Computed values

crystal	space group	case	method	result
indium aluminum nitride InAl2N3	#156	(0001)-plane biaxial strain: -1.5%	PBEsol	out-of-plane strain ε⊥ for the (0001) orientation 0.698 %
ordered MoS1.5Te0.5	#44	-	PBE+D3(BJ)	volume 19.2 Å³/atom